Computed values

Calculations on the Cd(0001)/Li3PO4(010) interface with r²SCAN+rVV10 with HSE06 band edges yield an n-SBH of 4.19 eV.

With r²SCAN+rVV10 with HSE06 band edges, we obtain for a film of monoclinic Pb2O3(10-1) on hexagonal BeO(10-10) a valence-band offset (film minus the substrate) of 1.69 eV and a conduction-band offset (film minus the substrate) of -5.91 eV.

Calculations on a tetragonal CuAl2(101)/orthorhombic MoO3(100) stack with r²SCAN+rVV10 yield a d_min (film–substrate) of 1.74 Å and an interfacial dipole energy of -1.85 eV.

With r²SCAN+rVV10, we obtain for a monoclinic Ga2Se3(010)/cubic SiC2N4(110) stack a W_sep of 0.40 J/m^2, a d_min (film–substrate) of 1.90 Å and an interfacial dipole energy of -1.39 eV.

Calculations on Pnma Co2Si(100) on Fdd2 Sr3P4(010) with r²SCAN+rVV10 yield a d_min (film–substrate) of 2.12 Å and an interfacial dipole energy of 1.26 eV.

Calculations on Bi2Te2Se/In2Se3-oct bilayer with r²SCAN+rVV10 with HSE06 band edges (remark: this method failed a lab check: barrier for holes) yield a valence-band offset (bottom layer minus the top layer) of -1.054 eV.

With r²SCAN+rVV10, we obtain for a film of cubic CuBr(110) on tetragonal ZnSiAs2(110) (remark: this method missed its lab check) a valence-band offset (film minus the substrate) of 0.25 eV and a conduction-band offset (film minus the substrate) of -0.21 eV.

With r²SCAN+rVV10, we obtain for P63/mmc BaAgSb(0001) on C2/c Ta2O5(100) a W_sep of 0.64 J/m^2, a d_min (film–substrate) of 2.72 Å and an interfacial dipole energy of -2.89 eV.

With HSE06 hybrid DFT, we obtain for I-42d MgGeP2(001) on P-4m2 AlInP2(001) [zincblende (100)], fit 2 (remark: not checked against measurements) a valence-band offset (film minus the substrate) of 0.02 eV and a conduction-band offset (film minus the substrate) of -0.08 eV.

With dielectric-dependent PBE0, we obtain for a-Ho0.6Al0.4O1.5 on 3C-SiC (remark: a learned potential made the glass; this method failed its lab check; 4f levels left out) a calculated band gap of the dielectric of 6.141 eV.

Calculations on the a-HfO2/Hf3Zn interface with r²SCAN with HSE06 band edges (remark: a learned potential made the glass; doubtful) yield a p-SBH of 4.316 eV.

With r²SCAN+rVV10 with HSE06 band edges, we obtain for the Cr(110)/Y2Si2O7(111) interface (remark: the interface didn't stay intact) an n-SBH of 2.33 eV.